Computed values

F6K3Mo2N (space group I4/mmm, #139) by DFT-r2SCAN → magnetic moment per atom 0.00 μB per atom
BaCa2Sb2 (space group I4/mmm, #139) by r²SCAN+rVV10 → magnetic moment per atom 0.00 μB per atom
AuKTe (space group P63/mmc, #194) by DFT-HSE06 → magnetic moment per atom 0.00 μB per atom
NiO4Te (space group P21212, #18) by r²SCAN+U → magnetic moment per atom 0.00 μB per atom
Tl2Hg3Te2Se2 (space group C2/c) by DFT-r2SCAN → magnetic moment per atom 0.00 μB per atom
LiN3Ti2 (space group C2/m, #12) by DFT-r2SCAN → magnetic moment per atom 0.00 μB per atom
AuK5Sb2 (space group R-3m, #166) by r²SCAN+rVV10 → magnetic moment per atom 0.00 μB per atom
As2O7Zr (space group R-3, #148) by DFT-PBE → magnetic moment per atom 0.00 μB per atom